Computed values

PBEsol gives trigonal BAlNP (P3m1) a lowest optical phonon at the zone centre (negative if imaginary) of 90.51 cm⁻¹.
LDA gives CdHgSeTe (R3m) (at 1 GPa) a lowest optical phonon at the zone centre (negative if imaginary) of 21.87 cm⁻¹.
MACE-MPA-0 (machine-learned potential) predicts that InGaAs2 (P3m1) has a lowest optical phonon at the zone centre (negative if imaginary) of 51.19 cm⁻¹.
PET-OMat-S (machine-learned potential) predicts that trigonal MgMnO2 (P3m1) (remark: not the ground state) has a lowest optical phonon at the zone centre (negative if imaginary) of 132.1 cm⁻¹.
PBE+D3(BJ) predicts that 1T-NbSe2 (P-3m1) has a lowest optical phonon at the zone centre (negative if imaginary) of 150.2 cm⁻¹.
PET-MAD-S 1.6 (machine-learned potential) predicts that orthorhombic TlGaPAs (Pmm2) (uniaxial [001] strain of -1%) has a lowest optical phonon at the zone centre (negative if imaginary) of 51.29 cm⁻¹.
r2SCAN gives ε-iron monosilicide (uniaxial [111] strain of +1.6%) a lowest optical phonon at the zone centre (negative if imaginary) of 228.9 cm⁻¹.
Stillinger-Weber (force field) gives rhombohedral Zn2Hg6SeSTe6 (R3m) a lowest optical phonon at the zone centre (negative if imaginary) of 39.39 cm⁻¹.
MEAM (force field) predicts that rock-salt titanium carbide (under biaxial strain of +3% in the (111) plane) has a lowest optical phonon at the zone centre (negative if imaginary) of 674.7 cm⁻¹.
AM05 gives InGaPAs (Pmm2) (+2.4% uniaxial strain along [010]) a lowest optical phonon at the zone centre (negative if imaginary) of 68.90 cm⁻¹.
PET-MAD-S 1.6 (machine-learned potential) predicts that monoclinic TaTiAl6 (C2/m) has a lowest optical phonon at the zone centre (negative if imaginary) of 158.3 cm⁻¹.
PBEsol gives tetragonal RuCoAl2 (P4/mmm) a lowest optical phonon at the zone centre (negative if imaginary) of 182.8 cm⁻¹.